Calculated properties

Compound & Space group & Functional & E_form [eV per atom] \\
\hline
AgCuZnTiSe4 & I-4 & r2SCAN & -0.7 \\